{"formula": "gaseous Si(NCO)", "case": "name: (isocyanato)silicon", "xc": "binary-encounter-Bethe (BEB) theory on Hartree-Fock orbitals with an ωB97M-V threshold", "remark": "not checked against measurements", "8 eV total electron ionisation (EI) cross-section [Å²]": 0.250, "10 eV total electron ionisation (EI) cross-section [Å²]": 0.690, "12 eV total electron ionisation (EI) cross-section [Å²]": 1.08, "15 eV total electron ionisation (EI) cross-section [Å²]": 1.97, "20 eV total electron ionisation (EI) cross-section [Å²]": 3.45, "30 eV total electron ionisation (EI) cross-section [Å²]": 5.63}
{"formula": "gaseous RuI", "case": "name: ruthenium monoiodide", "xc": "binary-encounter-Bethe (BEB) theory on Hartree-Fock orbitals with an ωB97M-V threshold", "remark": "not checked against measurements; Hartree-Fock's electronic state may differ from DFT's", "8 eV total electron ionisation (EI) cross-section [Å²]": 0.000162, "10 eV total electron ionisation (EI) cross-section [Å²]": 0.829, "12 eV total electron ionisation (EI) cross-section [Å²]": 2.32, "15 eV total electron ionisation (EI) cross-section [Å²]": 4.49, "20 eV total electron ionisation (EI) cross-section [Å²]": 7.22, "30 eV total electron ionisation (EI) cross-section [Å²]": 10.1}
{"formula": "gaseous TaCl2(NMe2)", "case": "name: dichloro(dimethylamido)tantalum", "xc": "binary-encounter-Bethe (BEB) theory on Hartree-Fock orbitals with an ωB97M-V threshold", "remark": "not checked against measurements; Hartree-Fock's electronic state may differ from DFT's; a ground state's spin is unsure; spin-contaminated", "8 eV total electron ionisation (EI) cross-section [Å²]": 0.461, "10 eV total electron ionisation (EI) cross-section [Å²]": 1.12, "12 eV total electron ionisation (EI) cross-section [Å²]": 1.80, "15 eV total electron ionisation (EI) cross-section [Å²]": 3.63, "20 eV total electron ionisation (EI) cross-section [Å²]": 7.78, "30 eV total electron ionisation (EI) cross-section [Å²]": 13.4}
{"formula": "gaseous MoCl3(NCMe)2", "case": "name: bis(acetonitrile)trichloromolybdenum", "xc": "binary-encounter-Bethe (BEB) theory on Hartree-Fock orbitals with an ωB97M-V threshold", "remark": "not checked against measurements; Hartree-Fock's electronic state may differ from DFT's", "8 eV total electron ionisation (EI) cross-section [Å²]": 0.186, "10 eV total electron ionisation (EI) cross-section [Å²]": 0.486, "12 eV total electron ionisation (EI) cross-section [Å²]": 1.64, "15 eV total electron ionisation (EI) cross-section [Å²]": 4.98, "20 eV total electron ionisation (EI) cross-section [Å²]": 10.8, "30 eV total electron ionisation (EI) cross-section [Å²]": 19.1}